Calculated properties

We ran r²SCAN+rVV10 on ZnGa2Se2S2 (P-42m) and found that its calculated density is 4.61 g/cm3, its energy above the convex hull of competing phases is 18 meV/atom and its cohesive energy is 3.57 eV/atom.
We ran r²SCAN on the (221) surface of Mn2C (Pbcn) and found that its specific surface energy is 2.0 J/m^2.
We ran r²SCAN on a Ta3IrIn3Bi8AsO28(011) slab (P1) and found that its specific surface energy is 0.8 J/m^2.
We ran r²SCANh on La3Bi5O12 (P-1) and found that its V/N is 18 A^3/atom.
We ran HSE on InAsTe3 (P21/m) and found that its theoretical smallest direct band-gap energy E_g,dir is 0.48 eV and its theoretical E_g (with SOC) is 0.09 eV.
We ran r²SCAN on MnCoRhSb (F-43m) and found that its V/N is 15 A^3/atom.
When Gd8O13 (P2/m) is calculated with HSE, the theoretical energy band gap is 5.1 eV.
When Sc8ThN9 (P-3m1) is calculated with r²SCAN, the calculated density is 5.53 g/cm3, the energy above the convex hull of competing phases is 62 meV/atom, the cohesive energy is 6.58 eV/atom and the DOS at the Fermi level is 0.07 per eV per atom.